rVV10 gives C₁₀H₁₄O₄Pt (#2) (remark: doubtful) an orientationally averaged effective hole mass (harmonic average) of 2.449 mₑ.
mTASK gives TiGeSi2O8 (Pm) an orientationally averaged effective hole mass (harmonic average) of 1.505 mₑ.
GGA-PBEsol gives C16H30Si2 (P-1) (at 1.5 GPa) an orientationally averaged effective hole mass (harmonic average) of 2.662 mₑ.
HSE06+D3(BJ) predicts that AuCl₃ (#14) (remark: doubtful) has an orientationally averaged effective hole mass (harmonic average) of 2.535 mₑ.